At the PBE level, tetragonal MnFeNi6 [P4/mmm, tetragonal] ((110) biaxial strain, ε = -2.4%) shows an out-of-plane strain normal to (110) of 1.780 %.